Calculated properties

According to r²SCAN, an O atom (neighbours Ga at 1.83 Å (which has 3 O), Zn at 1.95 Å (4 O), Zn at 2.01 Å (4 O); 3.25 Å from the defect) at an O vacancy (charge +1; the missing O was bonded to 1 Ga and 3 Zn; nearest metals Ga at 1.7 Å, Zn at 1.8 Å, Zn at 2.6 Å, Zn at 2.6 Å and Zn at 3.5 Å) in amorphous Ga-Zn oxide (Ga:Zn = 1:2) (remark: not checked against measurements; a learned potential made the glass; this form is never the stable one in HSE06) has a ¹⁷O Fermi contact term of -46.2 MHz, a principal ¹⁷O hyperfine coupling constant of smallest magnitude of -33.6 MHz, an intermediate-magnitude principal value of the ¹⁷O hyperfine tensor of -33.9 MHz and a ¹⁷O HFC tensor principal value of greatest magnitude of -71.2 MHz.
According to r2SCAN+rVV10, the reaction [C2H3O2]* + Ru(acac)2(CO)2 → [C2H3O2]Ru(acac)2(CO)* + CO (Ru(acac)2(CO)2 = bis(acetylacetonato)dicarbonylruthenium) at a full inhibitor layer of acetic acid (bound by AcOH + OH* → C2H3O2* + H2O; 3.4 per nm²), less one molecule per cell, on a-SiO₂ (4.1 OH/nm²) (1.45 nm² surface unit cell) (remark: not checked against measurements; one patch of a glass that a learned potential made; the slab has a lower form) has a ΔE, separated reactants → adsorbed products of 0.35 eV.
At the LDA on r2SCAN+rVV10 geometries level, a free-standing (-111) film of 3 cation layers cut from monoclinic (P21/c) ZrO2 (in-plane lattice relaxed, with areas as cut, bare) (remark: not checked against measurements) shows a specific surface energy (mean of both faces) of 1.19 J/m², a relative energy with the bulk monoclinic (P21/c) phase set to zero of 549.5 meV per cation and an absolute vacuum-level difference between the two surfaces of 0.00 eV.
At the ωB97M-V//ωB97X-D3(BJ) level, gaseous AlH(NH2)2 (name: diamidohydridoaluminium) (remark: not checked against measurements) shows a first adiabatic ionization energy of 9.19 eV.
According to r2SCAN+rVV10, the reaction Si2H6(g) → Si2H5* + H* (dissociative adsorption) at the two atoms of one dimer (bare Ge and bare Ge) on clean Ge(001)-2×1, strained by +1.5% in its plane (2.64 nm² cell) has a Si-Ge bond length of the newly formed bond in the product of 2.38 Å and a H-Ge bond length of the newly formed bond in the product of 1.54 Å.
At the r²SCAN level, orthorhombic MgAlSi (Pnma) shows a unit-cell parameter a of 6.5643 Å, a unit-cell edge length b of 3.9993 Å and a c-axis length of 8.0125 Å.
According to r²SCAN, a freestanding [100]-oriented nanowire, 1.35 nm in diameter, of tetragonal copper dialuminide (I4/mcm) (Al₄₀Cu₂₀ per period, 60 atoms in total) (remark: partly reconstructed from the ideal cut) has a g(E_F), electronic density of states per atom at the Fermi level of 0.421 states/(eV atom).
According to r²SCAN, Mo at an interstitial site (Moᵢ) in bixbyite yttrium oxide has a Bader charge of the Mo atom in charge state 0 of 0.47 e.
At the ωB97X-D3(BJ) level, gaseous BCl2(OH)⁺ (doublet, cation of: dichloro(hydroxy)borane) shows a zero-point energy correction of 0.563 eV, a lowest harmonic vibrational frequency of 257 cm^-1 and a largest harmonic wavenumber of 3816 cm^-1.
According to ωB97M-V/SMD//B3LYP-D4 with 12 explicit outer waters, the reaction [Sr(NH₃)(H₂O)₈]²⁺ ⇌ [Sr(NH₃)(OH)(H₂O)₅]⁺ + 2 H₂O + H⁺ in aqueous solution (remark: this method missed its lab check; the method's mean absolute error on like measurements is 1.6 log units) has a pKa value at 25 °C of 13.1 and a ΔG°_rxn(25 °C) of 75.0 kJ/mol.
At the r2SCAN+rVV10 level, the antipolar Pbca phase of ZrO₂ with Al substituted on 12.5% of the cation sites and 3.12% of the O sites vacant for charge compensation (fully relaxed Zr₂₈Al₄O₆₂ supercell, one special quasi-random structure) shows an Al effective coordination number of 5.1, an average bond length l_av of Al of 1.911 Å, a Zr effective coordination number of 6.6, an average bond length l_av of Zr of 2.140 Å, an O effective coordination number of 3.2 and an average bond length l_av of O of 2.103 Å.
At the r2SCAN-D4//ωB97X-D3(BJ) level, the gas-phase dissociative ionization e⁻ + Zr(NEtMe) → Zr + NEtMe⁺ (rearranged) + 2 e⁻ (remark: not checked against measurements; a ground state's spin is unsure; an atom's spin-orbit lowering may be too small) shows a reaction threshold energy from thermochemistry at 0 K of 8.75 eV.